Within DFT-HSE06, orthorhombic SrCaHgP2 [#36] is found to have a theoretical smallest direct gap of 1.171 eV. Within DFT-PBEsol, rhombohedral Mg2Pb3S3Se2 [#160] is found to have a theoretical smallest direct gap of 0.730 eV. The (100) facet of orthorhombic Cd4HgSSe4 [#44] (8.6 Å film) was studied in HISS, where its theoretical smallest direct gap equals 2.347 eV. The (110) surface of Tl2Cu2SnSe4 [Fmm2] (12.0 Å film) was studied in DFT-HSE06, where its theoretical smallest direct gap equals 1.436 eV. The (010) facet of monoclinic GaAlSSe2 [#9] (23.0 Å film) was studied in HSE12s+SOC, where its theoretical smallest direct gap equals 3.029 eV. The (11-20) facet of trigonal TlCdSbBr6 [#149] (3.6 Å film) was studied in HISS, where its theoretical smallest direct gap equals 3.022 eV. Within DFT-PBEsol, the (11-20) surface of CsHSe [R3m] (16.8 Å film) is found to have a theoretical smallest direct gap of 2.685 eV. The (010) facet of orthorhombic In3GaP3Sb [#38] (12.5 Å film) was studied in HISS, where its theoretical smallest direct gap equals 1.010 eV. The (010) facet of orthorhombic HgZn4S3Se2 [#44] (7.9 Å film) was studied in DFT-HSE06, where its theoretical smallest direct gap equals 2.473 eV. monoclinic TlHfSe2Cl [#11] was studied in DFT-PBEsol, where its theoretical smallest direct gap equals 0.840 eV. A sheet of Tl2ZrBr6 [R-3] (1 layer) was studied in HISS+SOC, where its theoretical smallest direct gap equals 4.134 eV. The (001) surface of YS2 [P21/c] (11.6 Å film) was studied in DFT-HSE06, where its theoretical smallest direct gap equals 2.315 eV.